Calculated properties

At the HSE06-D3(BJ)//r2SCAN+rVV10 with a CCSD(T) cluster correction level, the etch step (*N)2(*NH)SiH + HF(g) + H2O(g) → (*N)(*NH)SiHF + *NH + H2O(g) (HF breaking the Si-N back bond (to *N), with H2O as the proton's relay) on β-Si3N4(0001) with 6.0 Si-H and 6.0 NH per nm² (1.50 nm² cell) (remark: r2SCAN+rVV10 missed its lab check on barriers) shows an E(TS) − E(adsorbed reactants) of 1.02 eV, a relative TS energy (separated reactants = 0) of 0.17 eV and an energy barrier for the back reaction from the adsorbed product complex of 0.38 eV. At the HSE06-D3(BJ)//r2SCAN+rVV10 with a ωB97M-V cluster correction level, the reaction O-H* + O-Ta(OEt)4* → (O)2Ta(OEt)3* + EtOH (later ligand exchange; following O-H* + Ta(OEt)5 → O-Ta(OEt)4* + EtOH; the grafted Ta is bonded to one O and one OH of the surface) on amorphous SiO2 with 4.1 OH per nm² (1.45 nm² cell) (remark: r2SCAN+rVV10 missed its lab check on barriers; one patch of a glass that a learned potential made) shows an E_a of 0.44 eV, a back-reaction barrier from the surface-bound products of 0.69 eV and an overall energy barrier including desorption (largest rise from any state to a subsequent one) of 1.00 eV.